Task: estimate the optB88-vdW//rev-vdW-DF2 result for SiH3-covered Mo/Si-terminated tetragonal MoSi2(110) (supercell area of 1.25 nm²) (remark: not checked against measurements).
Answer: mean formation energy per adsorbate (0.8 per nm², against SiH4(g) and H2(g)) -0.94 eV, mean formation energy per adsorbate (2.4 per nm², against SiH4(g) and H2(g)) -0.93 eV, mean formation energy per adsorbate (3.2 per nm², against SiH4(g) and H2(g)) -0.94 eV, mean formation energy per adsorbate (4.0 per nm², against SiH4(g) and H2(g)) -0.95 eV, mean formation energy per adsorbate (4.8 per nm², against SiH4(g) and H2(g)) -0.90 eV and mean formation energy per adsorbate (5.6 per nm², against SiH4(g) and H2(g)) -0.87 eV

Q: What does rev-vdW-DF2 give for CH3C(ads) on CoSi2(110), mixed Co–Si termination (supercell area of 1.21 nm²) (remark: not checked against measurements; the surface itself rearranges; lies above a mixture of thinner and denser layers in rev-vdW-DF2)?
A: The mean formation energy per adsorbate (9.1 per nm², against CH4(g) and H2(g)) is 2.12 eV.

Q: What does RPBE//rev-vdW-DF2 give for N-covered NiSi2(111) surface with Si termination (atomic N adlayer) (supercell area of 1.15 nm²) (remark: not checked against measurements; the surface itself rearranges; may be far too high, as forms that rebuild the surface were set aside)?
A: The mean formation energy per adsorbate (9.5 per nm², against N2(g)) is 0.18 eV.

Q: What does optB88-vdW//rev-vdW-DF2 give for an adlayer of atomic H on Si-terminated IrSi(011) (axes b < a < c) (1.57 nm² cell) (remark: not checked against measurements)?
A: The mean formation energy per adsorbate (0.6 per nm², against H2(g)) is -0.29 eV, the mean formation energy per adsorbate (7.6 per nm², against H2(g)) is -0.44 eV, the mean formation energy per adsorbate (10.2 per nm², against H2(g)) is -0.46 eV, the mean formation energy per adsorbate (12.7 per nm², against H2(g)) is -0.40 eV and the mean formation energy per adsorbate (17.8 per nm², against H2(g)) is -0.26 eV.